Simulation summary

When an O atom (bonded to 1 In, 1 Ga and 1 Zn at 1.79 to 2.10 Å) in underdense amorphous InGaZnO4 of density 5.53 g/cm³ (pristine, quenched model 8) is calculated with HSE06 on r²SCAN geometries (remark: such values missed their lab check; a learned potential made the glass), the C_Q(¹⁷O) is 4.34 MHz.